At the r²SCAN+rVV10 level, the reaction Ta(NtBu)(NMe2)3 → Ta(NtBu)(NMe2)2* + NMe2* (Ta(NtBu)(NMe2)3 = (tert-butylimido)tris(dimethylamido)tantalum) at a full inhibitor layer of aniline (bound by aniline → C6H6N* + ½ H2; 2.0 per nm²) on bare W(110) surface (1.48 nm² cell) (remark: not checked against measurements) shows an apparent barrier (transition state vs. separated reactants) of -0.58 eV, a ΔE‡ (from the adsorbed state) of 0.57 eV, a shift of the transition-state energy by the inhibitor, inhibited less uninhibited surface, each at its best site of 3.74 eV and an energy of the adsorbed products relative to the separated reactants of -1.33 eV.
At the r²SCAN+rVV10 level, the reaction Mo(PhEt)2 → Mo(PhEt)* + PhEt* (Mo(PhEt)2 = bis(ethylbenzene)molybdenum) at a full inhibitor layer of butanethiol (bound by BuSH → C4H9S* + ½ H2; 5.9 per nm²) on bare Mo(110) surface (1.54 nm² cell) (remark: not checked against measurements; a structure isn't fully relaxed; a surface atom is drawn up, over an unknown barrier; the top may be a constrained point on the way into the layer) shows an apparent barrier (transition state vs. separated reactants) of 9.25 eV and a shift of the transition-state energy by the inhibitor, inhibited less uninhibited surface, each at its best site of 12.51 eV.
According to optB88-vdW//r²SCAN+rVV10, the reaction [C4H10O3Si]H* + MoCl5 → [C4H10O3Si]MoCl4* + HCl at a full inhibitor layer of butyltrihydroxysilane (bound by Si(nBu)(OH)3 → SiC4H11O3* + ½ H2; 5.6 per nm²), less one molecule per cell, on bare TiN(100) surface (1.78 nm² cell) (remark: not checked against measurements) has an apparent barrier (transition state vs. separated reactants) of 0.35 eV, an energy of the adsorbed products relative to the separated reactants of -0.12 eV and a reaction energy between isolated reactants and isolated products of 0.30 eV.
According to optB88-vdW//r²SCAN+rVV10, the reaction [C6H4N3]* + Mo(CO)6 → [C6H4N3]Mo(CO)5* + CO at a full inhibitor layer of benzotriazole (bound by benzotriazole + OH* → C6H4N3* + H2O; 2.1 per nm²) on amorphous SiO2 with 4.1 OH per nm² (1.45 nm² cell) (remark: not checked against measurements; an unconfirmed saddle; one patch of a glass that a learned potential made; the slab has a lower form) has an apparent barrier (transition state vs. separated reactants) of 0.63 eV and a ΔE‡ (from the adsorbed state) of 1.56 eV.
According to r²SCAN+rVV10, the reaction Mo(PhEt)2 → Mo(PhEt)* + PhEt (Mo(PhEt)2 = bis(ethylbenzene)molybdenum) at a full inhibitor layer of acetylacetone (enol) (bound by Hacac + NH2* → C5H7O2* + NH3; 3.4 per nm²), less one molecule per cell, on amorphous Si3N4 surface with 4.3 NH2 nm⁻² and 4.3 NH nm⁻² (1.16 nm² cell) (remark: not checked against measurements; from a constrained structure, not a true saddle; its edge-sharing tetrahedra may be unusually reactive; one patch of a glass that a learned potential made; the slab has a lower form; the true top may be higher) has an apparent barrier (transition state vs. separated reactants) of 2.50 eV and a shift of the transition-state energy by the inhibitor, inhibited less uninhibited surface, each at its best site of 1.70 eV.
At the r²SCAN+rVV10 level, the reaction Ru(dmbd)(CO)3 → Ru(dmbd)(CO)2* + CO* (Ru(dmbd)(CO)3 = tricarbonyl(2,3-dimethylbutadiene)ruthenium) at a full inhibitor layer of butylphosphonic acid (bound by BuPO3H2 → PC4H10O3* + ½ H2; 5.4 per nm²), less one molecule per cell, on bare Cu(111) (1.48 nm² cell) (remark: not checked against measurements; a higher saddle may lie on the way; the inhibitors move aside, over an unknown barrier; the reference layer relaxed to a lower form; the top may be a constrained point on the way into the layer) shows an apparent barrier (transition state vs. separated reactants) of 1.68 eV.
At the ωB97M-V//r²SCAN+rVV10 with a CCSD(T) cluster correction level, the reaction Si-H* + Si2H6 → Si-SiH3* + SiH4 on Si(110), with one H on each top Si atom (1.25 nm² cell) (remark: r2SCAN+rVV10 missed its lab check on barriers) shows an apparent barrier (transition state vs. separated reactants) of 2.45 eV.
At the r²SCAN+rVV10 level, the reaction Si-O + HF → Si-F + H-O of one molecule with one Si-O bond in OSG network (SiCOH) of composition Si32C16O48H32 whose bridging units are 25% CH2 (at one 1.62 Å bond picked for a low product, with the attacked Si bonded to 4 O, and the leaving O to 2 Si at an angle of 162° to the bond) (remark: barely checked against measurements; the glass is a bond-switching model; probably about 0.2 eV too low, to judge by coupled cluster on molecules) shows an ETS (vs. free gas + empty glass) of 0.60 eV and a ΔE‡ relative to the molecule's lowest minimum beside the bond of 1.04 eV.
According to HSE06-D3(BJ)//r²SCAN+rVV10, the reaction O-H* + Hf(OtBu)4 → O-Hf(OtBu)3* + tBuOH (Hf(OtBu)4 = tetrakis(tert-butoxo)hafnium) at a full inhibitor layer of acetic acid (bound by AcOH + OH* → C2H3O2* + H2O; 6.7 per nm²), less one molecule per cell, on OH-terminated amorphous HfO2 (6.7 OH nm⁻²) (1.19 nm² cell) (remark: not checked against measurements; a higher saddle may lie on the way; a surface atom is drawn up, over an unknown barrier; an unconfirmed saddle; one patch of a glass that a learned potential made) has an apparent barrier (transition state vs. separated reactants) of 0.29 eV and a shift of the transition-state energy by the inhibitor, inhibited less uninhibited surface, each at its best site of 2.42 eV.
According to r²SCAN+rVV10, the reaction O-[C3H9Si]* + Hf(NMe2)4 → O-Hf(NMe2)3* + [C3H9Si]NMe2 (Hf(NMe2)4 = tetrakis(dimethylamido)hafnium) at a full inhibitor layer of (dimethylamino)trimethylsilane (bound by SiMe3(NMe2) + H* → SiC3H9* + C2H7N; 2.7 per nm²) on amorphous WO3, OH coverage 4.1 nm⁻² (native WOx model) (1.46 nm² cell) (remark: not checked against measurements; a lower path may exist; a surface atom is drawn up, over an unknown barrier; an unconfirmed saddle; one patch of a glass that a learned potential made) has an apparent barrier (transition state vs. separated reactants) of 1.61 eV and a ΔE‡ (from the adsorbed state) of 2.28 eV.
At the HSE06-D3(BJ)//r²SCAN+rVV10 level, the reaction N-H* + MoO2(acac)2 → N-MoO2(acac)* + Hacac (MoO2(acac)2 = bis(acetylacetonato)dioxomolybdenum) on AlN(0001), with NH2 on three in four of the top Al atoms and NH3 on the rest (1.00 nm² cell) (remark: r2SCAN+rVV10 missed its lab check on barriers; a higher saddle may lie on the way; an unconfirmed saddle; the polar slab has an unscreened field) shows an apparent barrier (transition state vs. separated reactants) of 0.63 eV.
At the PBE0-D3(BJ) on r²SCAN+rVV10 geometries level, the reaction La-O + NH3 → La-NH2 + H-O of one molecule with one La-O bond in LaAlO3 in non-crystalline form (at one 2.28 Å bond picked for a low transition state, with the attacked La bonded to 6 O, and the leaving O to 3 La at angles of 103° and 114° to the bond) (remark: barely checked against measurements; a learned potential made the glass; other bonds change too; probably about 0.2 eV too low, to judge by coupled cluster on molecules; the search is unsure in glasses with a metal; the attacked bond doesn't fully break) shows an ETS (vs. free gas + empty glass) of -0.44 eV and a ΔE‡ relative to the molecule's lowest minimum beside the bond of 0.56 eV.
At the PBE0-D3(BJ) on r²SCAN+rVV10 geometries level, the reaction Si-C + HF → Si-F + H-C of one molecule with one Si-C bond in hydrogenated amorphous silicon carbonitride (SiCN:H) with 21% H (modelled as Si46N32C26H28) (at one 1.91 Å bond picked as typical, with the attacked Si bonded to 2 N and 2 C, and the leaving C to 4 Si at angles of 98°, 118° and 137° to the bond) (remark: barely checked against measurements; the glass is a bond-switching model; this glass's gap and easiest reactions may be those of defects; probably about 0.2 eV too low, to judge by coupled cluster on molecules) shows an ETS (vs. free gas + empty glass) of 0.93 eV and a ΔE‡ relative to the molecule's lowest minimum beside the bond of 0.66 eV.
According to HSE06-D3(BJ)//r²SCAN+rVV10, the reaction O-H* + Ru(tmm)(CO)3 → O-Ru(CO)3(tmm·H)* (Ru(tmm)(CO)3 = tricarbonyl(trimethylenemethane)ruthenium) at a full inhibitor layer of acetic acid (bound by AcOH + OH* → C2H3O2* + H2O; 4.1 per nm²), less one molecule per cell, on OH-terminated amorphous TiO2 (4.1 OH nm⁻²) (1.46 nm² cell) (remark: not checked against measurements; one patch of a glass that a learned potential made) has an apparent barrier (transition state vs. separated reactants) of 0.24 eV, a ΔE‡ (from the adsorbed state) of 1.16 eV, a shift of the transition-state energy by the inhibitor, inhibited less uninhibited surface, each at its best site of 0.02 eV and an energy of the adsorbed products relative to the separated reactants of -1.07 eV.
At the r²SCAN+rVV10 level, the reaction Si-CH3 + NH3 → Si-NH2 + CH4 of one molecule with one Si-CH3 bond in Si30C10O55H30 supercell representing OSG (SiCOH) with 1 terminal methyl per 3 Si (at one 1.83 Å bond picked as typical, with the attacked Si bonded to 3 O and 1 C, and the leaving C to 3 H and 1 Si at angles of 110°, 111° and 111° to the bond) (remark: barely checked against measurements; the glass is a bond-switching model; probably about 0.2 eV too low, to judge by coupled cluster on molecules) shows an ETS (vs. free gas + empty glass) of 2.09 eV and a ΔE‡ relative to the molecule's lowest minimum beside the bond of 2.47 eV.
According to ωB97M-V//r²SCAN+rVV10, the reaction SiH3Me → SiH2Me* + H* (SiH3Me = methylsilane) on amorphous Al2O3 with 7.2 OH per nm² (1.11 nm² cell) (remark: r2SCAN+rVV10 missed its lab check on barriers; one patch of a glass that a learned potential made; the slab has a lower form) has an apparent barrier (transition state vs. separated reactants) of 0.52 eV.